{"compound": "Si2CGe", "space_group": "P3m1", "system": "Si-site Ga (GaSi) (next to 4 C), Ga doping level: 25%", "method": "GFN1-xTB (tight binding)", "density of states within about 0.4 eV of the Fermi level [states/eV per atom]": 0.221}
{"compound": "In2V2O3S3", "space_group": "C2", "system": "Cl substituting for S (4-fold site), 11.1% Cl", "method": "r²SCAN", "density of states within about 0.4 eV of the Fermi level [states/eV per atom]": 0.207, "spin polarisation near the Fermi level [%]": 72.21, "net spin moment of the cell [μB]": 12.49, "largest spin moment on one atom [μB]": 1.511}
{"compound": "IrLaKO4", "space_group": "I4mm", "method": "GGA-PBE", "remark": "doubtful", "density of states within about 0.4 eV of the Fermi level [states/eV per atom]": 0.458}
{"compound": "TiNb3Al2C2", "space_group": "P3m1", "system": "N substituting for C (next to 3 Nb and 3 Ti), 1 in 8", "method": "GGA-PBE", "density of states within about 0.4 eV of the Fermi level [states/eV per atom]": 0.383}